Computed values

crystal	symmetry	case	experimental value	method	remark	electron band mass [m_e]
MgAl2ZrO6	Imm2	-	-	PBEsol	doubtful	2.09
LiNa3O2	R-3m	-	-	LDA	-	0.33
AlB3N4	Pm	-	-	rev-vdW-DF2	-	0.67
ordered InGa0.5Al0.5Se3	Cm, No. 8	-	-	PBE+D3	-	0.17
ordered PbS0.5Se0.5	R3m, No. 160	-	-	r²SCAN	-	0.48
tungstenite (tungsten disulfide)	P6_3/mmc, No. 194	-	-	GFN1-xTB (tight binding)	doubtful	0.87
BiSc2Ga3N6	P3m1, No. 156	-	-	PBEsol	doubtful	2.58
ordered In0.8Al0.2P	R3m, No. 160	in the unit cell of In4AlAs5	-	PBEsol	-	0.03
24R-silicon carbide	-	under 16 GPa	SiC (alpha, wurtzite, P63mc) at ambient pressure: electron mass 0.6 m_e (300 K)	PBE	-	0.46
NaAg2AsS4	I-42m, No. 121	-	-	LDA	-	0.18
Zn2ScAl3O8	R-3m, No. 166	-	-	PBE	-	0.35
Bi2TaSbO8	Cm, No. 8	(010) in-plane biaxial strain of +0.75%	-	PBEsol	-	1.02
H2SeO3	P1, No. 1	under 4 GPa	-	r²SCAN+D3(BJ)	-	0.97
ordered Ge0.25Sn0.75O2	P2/m, No. 10	-	-	optB88-vdW	-	0.14
BYNO (Ba2YNbO6)	Fm-3m, No. 225	(111) in-plane biaxial strain of +1%	-	LDA	doubtful: the result may have an error that comes from the set-up or the analysis	0.65
GaAl5Sb6	Cm, No. 8	-	-	GLLB-SC	-	0.14
ordered CdS0.75Se0.25	P3m1, No. 156	(0001) in-plane biaxial strain of -1%	-	optB88-vdW	-	0.09
ordered SrHf0.5Zr0.5O3	Pmm2, No. 25	under 12 GPa	-	PBEsol	-	0.53
MgTiO3	P4mm	-	-	PBE	doubtful	1.01
HfSi2O6	C2, No. 5	(001) in-plane biaxial strain of +1.6%	-	PBE	-	0.57
AlB3P4	Amm2, No. 38	-	-	optB86b-vdW	-	0.31
Ge5SnN8	Pm	-1% biaxial strain in the (100) plane	-	PBE	-	0.21
GaIn2BN4	Cm, No. 8	under 4 GPa	-	PBE	-	0.10
HgZn4Se4Te	Imm2	+1.2% biaxial strain in the (001) plane	-	r²SCAN	-	0.08
Li5ZrP3	C2/c, No. 15	-	-	PBE	doubtful	0.52
SnSSe	P3m1, No. 156	-	-	PBE+D3(BJ)	-	0.31
LaCuHf2O6	P4/mmm, No. 123	-	-	revPBE	-	0.44
AlGaZnO4	R3m, No. 160	uniaxial [11-20] strain of +3%, laterally clamped	-	PBE	-	0.24
PbAl2HfO6	Imm2, No. 44	-	-	mBJ	-	1.36
SrMg2Bi2	P-3m1	-	-	TPSS	-	0.04
Ba3ZrTi2O9	Pmm2, No. 25	under 16 GPa	-	PBE	-	0.90
cubic calcium titanate	Pm-3m, No. 221	-	-	vdW-DF	-	0.59